{"compound": "gallium nitride", "system": "complex of a Ca atom occupying a Ga lattice site and a Sn atom occupying a Ga lattice site, charge 0, atom: Ca with 4 N at 2.21 to 2.26 Å, part of the defect", "method": "HSE06 ΔSCF on r2SCAN geometries", "remark": "such values missed their lab check, which had only other elements", "Ca 2p core-level shift with respect to Ca_Ga in the -1 charge state [eV]": 0.41}
{"compound": "cubic Y2O3", "space_group": "Ia-3", "system": "Ca on Y's site next to Ge on Y's site, charge 0, on the Y site with 6 O at 2.25 to 2.33 Å, atom: Ca with 6 O at 2.27 to 2.62 Å, part of the defect", "method": "PBEsol ΔSCF on r2SCAN geometries", "remark": "such values missed their lab check, which had only other elements", "Ca 2p core-level shift with respect to Ca_Y in the -1 charge state [eV]": 0.45}